DFT results

[DFT-PBEsol] marcasite-type RuAs₂, (100) in-plane biaxial strain of -1.5%: longest Ru bond length in the first coordination shell = 2.462 Å, ε_⊥ (normal to the (100) plane) = 1.062 %